Compound & Space group & System & Theory & Remark & Formation energy [eV atom⁻¹] \\
\hline
Al$_7$PSb$_6$ & I$\bar{4}$m2 & - & DFT-HSE06 & - & -0.31 \\
YHfPt6 & Cmmm & Cmmm order & DFT-PBEsol & - & -1.07 \\
Ti$_2$PbCaO$_6$ & P4mm & - & optB88-vdW & - & -3.08 \\
AgGaSe2O8 & C2/m & - & DFT (LDA) & doubtful: it includes the strain energy of another functional's geometry & -0.67 \\